Within r²SCAN, the V_Pd^{0} defect (site 1 of 3) in ZrAl3-type Pd3Tl (32-atom host supercell) is found to have a density of states within about 0.4 eV of the Fermi energy of 0.383 states/eV per atom.
Within r²SCAN+rVV10, the (11-20) facet of breithauptite (NiSb) (space group #194) (7.8 Å thin film) is found to have a density of states within about 0.4 eV of the Fermi energy of 0.547 states/eV per atom.